DFT results

According to DFT (PBEsol), the neutral Fe vacancy (site 1 of 3) in Fe$_3$Pt$_2$Ni$_3$ [Pmmm] (32-atom cell, from the pure elements) has a formation energy E$_f$ of 1.64 eV.